Simulation summary

Task: estimate the LDA result for orthorhombic PtSi(100) (13.9 Å film).
Answer: density of states within about 0.2 eV of the Fermi level 0.293 states/eV per atom

Task: estimate the PBE result for trigonal ZrTa2C3(10-10) [P-3m1, trigonal] (5.5 Å film).
Answer: density of states within about 0.2 eV of the Fermi level 0.526 states/eV per atom